- amorphous SiO2 with 4.1 OH per nm², reaction O-H* + HfCpCl3 → O-Hf(C5H5)Cl2* + HCl (HfCpCl3 = trichloro(cyclopentadienyl)hafnium) at a full inhibitor layer of (dimethylamino)trimethylsilane (bound by SiMe3(NMe2) + H* → SiC3H9* + C2H7N; 2.8 per nm²), less one molecule per cell,, 1.45 nm² cell, gas at 10 Pa: transition-state theory on ωB97M-V//r²SCAN+rVV10 (remark: not checked against measurements; one patch of a glass that a learned potential made; the slab has a lower form; with estimated vibrations) log₁₀ of the net reaction rate per surface site (s⁻¹) at 150 °C, side reactions ignored -0.9, log₁₀ of the net reaction rate per surface site (s⁻¹) at 250 °C, side reactions ignored -1.1, log₁₀ of the net reaction rate per surface site (s⁻¹) at 350 °C, side reactions ignored -1.2